{"formula": "Mg3La3Ir2Au intermetallic", "sg": "P-62m", "case": "(10-10) facet, film thickness 19.6 Å", "xc": "vdW-DF-cx", "workfunction [eV]": 1.74}
{"formula": "WNi2", "sg": "P6/mmm", "case": "(10-10) surface, 3.5 Å film", "xc": "HSE06", "remark": "doubtful: it includes the strain energy of another functional's geometry", "specific surface energy [J m-2]": 2.40}
{"formula": "Al2Ga3P3Sb2", "sg": "R3m", "xc": "optB88-vdW", "density of electronic states g(E) within roughly 0.4 eV on either side of the Fermi level [states/eV per atom]": 0.047}
{"formula": "HfW2RuO8", "sg": "Cmm2", "xc": "PET-OMAD-S (machine-learned potential)", "remark": "without LO-TO splitting", "top zone-centre optical mode [cm-1]": 788}
{"formula": "bismuth rhodium bromide (BiRhBr6)", "case": "neutral Rh monovacancy (V_Rh) in a sheet, 32-atom simulation cell", "xc": "r2SCAN+D3(BJ)", "ionization energy [eV]": 6.91}
{"formula": "magnesium mercury zinc sulfide (Mg2HgZn3S6)", "sg": "Cm", "case": "Sb-on-Zn substitution (Sb_Zn) (site 3 of 3), 1/9 substitution", "xc": "GW (G₀W₀@HSE06)", "theoretical electronic gap between occupied and empty levels [eV]": 1.549}
{"formula": "Ni2Cu intermetallic", "sg": "C2/c", "case": "(001) facet, film thickness 6.1 Å", "xc": "PBEsol+DMFT", "maximum long-time d-shell magnetic moment in the paramagnetic phase [μ_B]": 0.514, "maximum equal-time d-shell moment [μ_B]": 1.024, "quasiparticle mass renormalisation": 3.167}
{"formula": "α-Sn", "sg": "Fd-3m", "xc": "r²SCAN", "lattice constant a [Å]": 6.566, "lab value": "a = 6.489 Å (α)"}
{"formula": "Ga7P6As", "sg": "Cm", "case": "Te-on-P substitution (Te_P) (site 4 of 6), 1/12 substitution", "xc": "GGA-PBEsol", "remark": "doubtful: it relaxed to a cell whose proportions differ from the given one's by over 8%", "energy of substitution [eV]": 1.39}
{"formula": "FeAuZn intermetallic", "sg": "P4/nmm", "case": "(100) facet, film thickness 11.8 Å", "xc": "HSE12s", "theoretical Eg [eV]": 0.00}
{"formula": "sodium gallium germanide (Na5GaGe2)", "sg": "P2_1/m", "case": "neutral Na monovacancy (V_Na) (13-fold site), 32-atom simulation cell", "xc": "HSE06", "theoretical width of the largest electronic gap close to EF [eV]": 0.330, "theoretical electronic gap between occupied and empty levels [eV]": 0.000}
{"formula": "indium gallium aluminum antimonide (In3Ga2AlSb6)", "sg": "Pm", "case": "As-on-Sb substitution (As_Sb) (next to 1 Ga and 3 In), 1/12 substitution", "xc": "GGA-PBEsol", "energy of substitution [eV]": -0.25}